Simulation summary

Q: What does PBE give for Ta2NbGe6 (C222)?
A: The average distance d_avg from Nb to the 10 nearest atoms is 2.810 Å.

Task: estimate the r2SCAN result for TaNbW2Si8 (P-1).
Answer: average distance d_avg from Nb to the 10 nearest atoms 2.664 Å